Simulation summary

With r2SCAN meta-GGA, we obtain for ZrNi2P2 (zirconium nickel phosphide) [P-3m1] a mean interband ε″ (800–2500 nm) of 21.
Calculations on Ta3C2 (tantalum carbide) [R-3c] with r2SCAN meta-GGA yield a mean Bader basin volume V_Bader of Ta of 13.8 Å3 and a mean Bader basin volume V_Bader of C of 11.2 Å3.
With r2SCAN+U shifted to the HSE06 gap, we obtain for CrF3 [Pnma] a photon energy hν at the 1 per micron onset of direct absorption of 5.42 eV, a calculated absorption onset energy minus bandgap of 0.21 eV, a photon energy hν at the 10 per micron onset of direct absorption of 6.84 eV, an α_dir(589 nm) of 0.00 per μm and an ideal solar cell efficiency for a 0.5 μm thick absorber with direct absorption only of 0.0 %.
Calculations on InTi2P3O12 [R-3c] with r2SCAN+U yield an E above hull of 14 meV/atom and a crystal density of 3.46 g/cm³.
Calculations on Ni3InGe2 (nickel indium germanide) [P6/mmm] with r2SCAN meta-GGA yield a modulus of elasticity in shear of 67.3 GPa, a Young's modulus E of 175 GPa, a Poisson ratio (ν) of 0.30, a crystal density of 8.20 g/cm³, a bulk modulus (K) of 144 GPa and a universal anisotropic index of 0.20.
With r2SCAN+rVV10 shifted to the HSE06 gap, we obtain for C4H2Cl2N2 [P21/c] a principal refractive index at 589 nm (axis inclined 23° to c) of 1.53, an index of refraction along b at a wavelength of 589 nm of 1.90 and a principal refractive index at 589 nm (24° from a) of 2.00.
Calculations on Ca2CrTaO6 (calcium chromium tantalum oxide) [I4/m] with r2SCAN+U yield an electron effective mass for density of states calculations of 1.7 m_0, a conduction band effective density of states N_c at 300 K of 5.7e+19 cm^-3, a separation between the lowest conduction band and the next one of the same spin of 0.22 eV, a valence-band hole effective mass of 5.4 m_0, a m_dh* of 9.4 m_0 and an effective density of states for holes at T = 300 K of 7.2e+20 cm^-3.
Calculations on HgTlAsS3 [Cmce] with r2SCAN+rVV10 yield a modulus of elasticity in shear of 11.7 GPa, a Young's modulus E of 30.8 GPa, a Poisson ratio (ν) of 0.32, a crystal density of 6.36 g/cm³, a bulk modulus (K) of 28.3 GPa and a universal anisotropic index of 0.57. When HgTlAsS3 (christite, P21/c) is measured, the density is 6.2 g/cm³ (synthetic).
With r2SCAN meta-GGA, we obtain for Sr3CdF8 [I4/mmm] an electron effective mass for density of states calculations of 0.61 m_0, a conduction band effective density of states N_c at 300 K of 1.2e+19 cm^-3, an energy separation to the next conduction band of 2.73 eV, a valence-band hole effective mass of 5.3 m_0, a m_dh* of 16 m_0 and an effective density of states for holes at T = 300 K of 1.5e+21 cm^-3.
With r2SCAN meta-GGA, we obtain for Cu2MgGaS4 (copper magnesium gallium sulfide) [I-42m] a density of electronic states at ε_F of 0.62 per eV per atom.
Calculations on MgZr6N (magnesium zirconium nitride) [P-1] with r2SCAN meta-GGA yield a C45 of 4.4 GPa, a C46 of 1.8 GPa and a C56 of 15.4 GPa.
With r2SCAN+rVV10, we obtain for NaLaUS4 [Imma] a d_NN(U–S) of 2.69 angstrom, a d_NN(Na–S) of 2.76 angstrom and a d_NN(La–S) of 2.87 angstrom.